Computed values

crystal; space group; system; method; formation energy [eV]
MgPd5P; No. 123; point defect Va(Pd)×, site 4i at 0 0.5 0.3, Pd-rich; r2SCAN; 1.40
beta-WP2; -; point defect Va(P)×, site 4a at 0 0.43 0.88, P-rich; r2SCAN; 3.27
In4GeS4; No. 205; point defect Va(S)×, site 8c at 0.42 0.42 0.42, S-rich; r2SCAN; 2.23
LaAgTiO4; No. 129; point defect Va(Ag)×, Ag-rich; r2SCAN; 0.59